YGa3Al2N6 in Cm, No. 8 / DFT (PBE) / electron effective mass 0.21 mₑ
PbSiC2 in P3m1, No. 156, on the lattice of SnSiC2 / revPBE / electron effective mass 0.43 mₑ
CuNbO3 in R-3c, No. 167 / WC / electron effective mass 0.50 mₑ
HfSi5N8 in I-4, No. 82 / DFT (PBE) / electron effective mass 0.82 mₑ
monoclinic nickel diphosphide, +1.6% biaxial strain in the (100) plane / DFT (LDA) (remark: doubtful: the gap is so narrow that the bands may be inverted) / electron effective mass 0.09 mₑ
Pb2ZrHfO6 in P4mm, on the lattice of Pb2ZrTiO6 / DFT (PBE) / electron effective mass 0.34 mₑ
ordered BaSn0.5Ge0.5F6 in C2/m, No. 12 / DFT (PBEsol) / electron effective mass 0.67 mₑ
TiSiC2 in P3m1, No. 156 / DFT (PBEsol) / electron effective mass 0.85 mₑ